Computed values

compound, symmetry, functional, energy above the convex hull [meV per atom], cohesion energy [eV/atom], density ρ [g cm⁻³], energy of formation including the spin-orbit interaction [eV/atom]
trigonal Ac2GeI2, "P-3m1, #164", r²SCAN+rVV10, 0.0, 4.39, 6.27, -1.451